r²SCAN+rVV10 run on α-cristobalite SiO2(101) with 4.9 single silanols per nm², reaction O-H* + BH3 → O-BH2* + H2 (first ligand exchange), 1.63 nm² cell (remark: this method missed its lab check on barriers) finished: energy barrier relative to the adsorbed reactants = 0.87 eV, barrier height measured from the separated reactants = -0.04 eV, reverse activation energy relative to the adsorbed products = 1.39 eV